Simulation summary

crystal & symmetry & system & theory & remark & result & experiment \\
\hline
MgIn2Se4 & I-42m & +1.6% biaxial strain in the (110) plane & PBEsol & without LO-TO splitting & top zone-centre optical mode 273 cm-1 & - \\
BaAg3Pb & I4mm & - & PBEsol & - & formation energy from the elements -0.17 eV/atom & - \\
2H-AuAlO2 & P63/mmc & - & HSE12s & - & computed band gap Eg 2.07 eV & - \\
AgAsO4Zn & I-4 & biaxial ε∥ = -0.75%, (001) plane & r²SCAN & - & energy difference ΔE with respect to the unstrained lattice 0.309 meV/atom; mean in-plane normal stress in the tension-positive convention -0.456 GPa & - \\
C2Sc3 & C2/m & - & r²SCAN & - & volume 16.7 Å³ per atom & - \\
AuCuV6 & Pm-3 & - & optB88-vdW & doubtful & DOS within ~0.2 eV of EF 1.578 states/eV per atom & - \\
platinum & - & +1% axial strain in the [111] direction & HSE06 & - & DOS within ~0.2 eV of EF 1.400 states/eV per atom; mean Fermi velocity ⟨vF⟩ 5.090 10⁵ m/s & - \\
Ir2Nb5Ta & I4/mmm & - & LDA & - & volume 16.4 Å³ per atom & - \\
In2LaPdSi & Imm2 & - & PBEsol & - & wavenumber of the lowest-lying optical phonon at the Brillouin zone centre (negative if imaginary) 37.09 cm-1 & - \\
hexagonal vanadium diboride & - & +4.5% shear, axes [0001] and [1-100] & r²SCAN & without LO-TO splitting & top zone-centre optical mode 937 cm-1 & - \\
Pb6S5Se & P-3m1 & - & MACE-MPA-0 (machine-learned potential) & without LO-TO splitting & top zone-centre optical mode 260 cm-1 & - \\
Si3Te4 & R-3m & - & rVV10 & doubtful & DOS within ~0.2 eV of EF 0.517 states/eV per atom & - \\
AlGa2P2Sb & P3m1 & under 3 GPa pressure & r²SCAN & - & computed band gap Eg 0.25 eV & - \\
GeTe8V4 & F-43m & - & HSE06 & - & maximum site-projected spin moment 2.083 Bohr magnetons & - \\
LaMg3 & P63/mmc & - & PBEsol & - & computed band gap Eg 0.00 eV & LaMg3 (Fm-3m): band gap = 0 eV (a metal, no gap) \\
Zr2NiAg & Fm-3m & - & PET-OMat-S (machine-learned potential) & - & wavenumber of the lowest-lying optical phonon at the Brillouin zone centre (negative if imaginary) 58.99 cm-1 & - \\